When hexagonal LaCl₃ is calculated with r²SCAN+D3(BJ)-ATM, the static dielectric constant is 8.9. In the lab, LaCl3 (P63/m) shows a static permittivity of 9.56 (hexagonal, single crystal, along c, 82 K, IR reststrahlen reflection fit).
When Li2TaNbO6 (R3) is calculated with PBEsol, the static dielectric constant is 20.6.
When Be2ZnCdO4 (Pm) is calculated with PBEsol, the static dielectric constant is 10.7.
We ran r²SCAN on c-Na₃SbS₄ and found that its static dielectric constant is 14.6.
We ran PBE+D3(BJ) on brucite-type H₂CdO₂ and found that its static dielectric constant is 7.9.
When GaN is calculated with PBE, the static dielectric constant is 11.0. Experiment gives it a static permittivity of 9 (hexagonal, 298 K).
When rhombohedral ScLaBiAlO₆ (R3, rhombohedral) is calculated with LDA, the static dielectric constant is 41.1.
We ran PBE on tetragonal ZrTiO₄ (I4₁/amd, tetragonal) and found that its static dielectric constant is 25.9. Experimentally, ZrTiO4 (Pbcn) has a static permittivity of 42 (microwave range).